Task: estimate the HISS result for a B-for-Si substitution paired with a C-for-Si substitution in beta-trisilicon tetranitride (net spin 1 μB at charge 0 and 0 μB at charge -1, in a metastable form at charge -1) (remark: the pair isn't bound at some charges; from an extrapolated curve; such barriers missed their lab check, and real ones can be far lower).
Answer: Eb,p (classical, CC diagram, q = -1 before capture) 0.43 eV

Q: What does ωB97M-V//ωB97X-D3(BJ) give for the gas-phase reaction Si(CH3)4 + HBr → SiBr(CH3)3 + CH4 (remark: this method missed its lab check on activation energies)?
A: The enthalpy barrier at 298 K with respect to the free reactants on the singlet potential energy surface is 134.7 kJ mol⁻¹.

Q: What does r²SCAN+rVV10 give for the reaction O-H* + GeMe4 → O-GeMe3* + CH4 (first ligand exchange) on hydroxylated α-Al2O3 (0001) with a bridging OH density of 15.3 nm⁻² (1.37 nm² cell)?
A: The TS bond length of the new H-C bond is 1.84 Å, the TS bond length of the new Ge-O bond is 1.96 Å, the TS bond length of the scissile O-H bond is 0.99 Å and the TS bond length of the scissile Ge-C bond is 2.57 Å.

Task: estimate the HSE06-D3(BJ)//r²SCAN+rVV10 result for the reaction O-H* + Hf(NMe2)4 → O-Hf(NMe2)3* + HNMe2 (first ligand exchange) on hydroxylated monoclinic HfO2 (-111) with terminal OH, bridging OH and H2O densities of 2.3, 2.3 and 2.3 nm⁻² respectively (1.31 nm² cell) (remark: not checked against measurements).
Answer: reaction energy with reactants and products at infinite separation -2.57 eV, ΔE_rxn (separated reactants → separated products, best site found) -3.11 eV, reaction energy from isolated reactants to adsorbed products (before desorption) -3.01 eV and E_des of the gas-phase product 0.44 eV

Task: estimate the DFT (r2SCAN) result for an O atom (bonded to 1 In and 3 Zn; 3.10 Å from the defect) at an O vacancy (charge +2; the missing O was bonded to 4 Zn; nearest metals Zn at 2.5 Å, Zn at 2.6 Å, Zn at 2.6 Å, Zn at 2.9 Å and Zn at 3.0 Å) in a-InGaZnO (In:Ga:Zn = 5:1:6) (remark: not checked against measurements; a learned potential made the glass; without the cell's charged background, about 0.2 eV higher per unit of positive charge; with the core hole its sign may differ).
Answer: initial-state chemical shift of the O 1s binding energy from its mean in the defect-free film 0.16 eV and initial-state O 1s core-level binding energy shift relative to the same atom in the defect-free structure 0.29 eV

Task: estimate the DFT (r2SCAN) result for an O atom (bonded to 1 In and 3 Zn; 3.48 Å from the defect) at an O vacancy with one H 3.3 Å away (charge -1; as H on metal; the missing O was bonded to 3 In and 1 Zn; the metals nearest to the vacant site are In at 1.7 Å, In at 2.1 Å, In at 2.5 Å, In at 2.7 Å and Zn at 3.7 Å) in a-InGaZnO (In:Ga:Zn = 3:1:2) (remark: such values missed their lab check; a learned potential made the glass; it may ionize in a larger cell; metals trap two of the electrons, and in HSE06 such forms are almost never as stable as charge +1).
Answer: C_Q(¹⁷O) 2.44 MHz and EFG asymmetry parameter η 0.18

Task: estimate the harmonic transition-state theory on RPBE//rev-vdW-DF2 result for the reaction ScCp3* → ScCp2* + (Cp)* on Al/Sc-terminated Al3Sc(111) precovered with 10.3 Sc per nm² (2.03 nm² cell) (remark: the program warned about an electronic state; only an estimate, as no saddle converged; may be too fast, as any rise to the separated fragments isn't counted).
Answer: log₁₀ of the surface reaction probability per collision from the gas phase at 300 °C 0.0

Q: What does RPBE//r²SCAN+rVV10 give for the reaction Zn-O-H* + LaCp3 → Zn-O-La(C5H5)2* + CpH (next cycle's ligand exchange; following O-H* + ZnMe2 → O-ZnMe* + CH4 and then O-ZnMe* + H2O → O-Zn(OH)* + CH4; the grafted Zn is bonded to one O and one OH of the surface) on α-cristobalite SiO2(101) with 4.9 single silanols per nm² (1.63 nm² cell) (remark: not checked against measurements; other bonds change too)?
A: The reaction energy with reactants and products at infinite separation is -0.38 eV, the reaction energy from isolated reactants to adsorbed products (before desorption) is -0.20 eV and the E_des of the gas-phase product is -0.18 eV.

Q: What does DFT (r2SCAN) give for an O atom (neighbours Ga at 1.86 Å (which has 4 O), Zn at 2.01 Å (3 O), Zn at 2.05 Å (4 O), Zn at 2.15 Å (4 O); 2.57 Å from the defect) at an O vacancy with one H 3.9 Å away (charge -1; as H on metal; the missing O was bonded to 1 Ga and 3 Zn; the metals nearest to the vacant site are Zn at 1.5 Å, Zn at 1.6 Å, Zn at 1.8 Å, Zn at 2.0 Å and Zn at 3.3 Å) in non-crystalline Ga-Zn oxide of metal composition Ga:Zn = 1:2 (remark: such values missed their lab check; a learned potential made the glass; metals trap two of the electrons, and in HSE06 such forms are almost never as stable as charge +1)?
A: The C_Q(¹⁷O) is -2.52 MHz and the EFG asymmetry parameter η is 0.22.

Q: What does DFT (r2SCAN) give for ruthenium monosilicide (RuSi) (No. 221) (in shear on (110) along [1-10], other stresses relaxed) (remark: past the first instability in r2SCAN)?
A: The stored elastic energy under 14% shear deformation is 135.9 meV/atom, the stored elastic energy under 15.9% shear deformation is 167.7 meV/atom, the stored elastic energy under 17.5% shear deformation is 192.9 meV/atom, the stored elastic energy under 19.2% shear deformation is 220.2 meV/atom and the stored elastic energy under 21% shear deformation is 246.6 meV/atom.

Task: estimate the DFT (r2SCAN) result for an In atom (bonded to 6 O and 1 H; to 6 O without the defect; 2.04 Å from the defect) at interstitial H (charge -1; as H on metal; nearest metals Zn at 1.6 Å, In at 2.0 Å, In at 2.7 Å, Zn at 2.7 Å and Zn at 2.8 Å) in amorphous In-Zn oxide (In:Zn = 1:1) (remark: such values missed their lab check, which had only other elements; a learned potential made the glass; usually not the lowest form at this charge; includes a lasting rearrangement of the glass).
Answer: C_Q(¹¹⁵In) -114 MHz and EFG asymmetry parameter η 0.88

Task: estimate the hybrid DFT (HSE06) result for a C-for-N substitution paired with a Ca-for-Al substitution in aluminium nitride (AlN) (charge -1, spin 1/2, about C3v symmetry, nucleus: C with 3 Al at 1.92 Å and 1 Ca at 2.25 Å, part of the defect and with the most spin).
Answer: principal ¹³C hyperfine coupling constant of smallest magnitude -21.4 MHz, A(¹³C) principal value (second largest in magnitude) -21.4 MHz, A(¹³C) principal value (largest in magnitude) 167 MHz and core spin-polarisation contribution to the ¹³C Fermi contact term -70.9 MHz